Simulation summary

When a bilayer of α-In2Se3-type In2Te3 (fourfold side down) on α-In2Se3-type In2Te3 (fourfold side up) in AcBbA AbBcA stacking (stacking written from the bottom layer up, anion sites capitalized) is calculated with optB86b-vdW (remark: not checked against measurements; a layer's own planes slip at some shifts, so it may keep its form only by symmetry; sensitive to the choice of valence shells), the energy relative to AcBbA BcCaB stacking is 116.95 meV per unit cell and the interlayer spacing between the facing atomic planes is 4.139 Å. We ran DFT (LDA) on a bilayer of α-In2Se3-type In2S3 (fourfold side down) on α-In2Se3-type In2S3 (fourfold side up) midway between AcBbA BcCaB and AcBbA CaAbC stacking (at +2% biaxial strain, sites lettered from the bottom, anions in capitals) (remark: not checked against measurements; a layer's own planes slip at some shifts, so it may keep its form only by symmetry) and found that its energy relative to AcBbA BcCaB stacking is 25.13 meV per unit cell and its interlayer spacing between the facing atomic planes is 2.951 Å.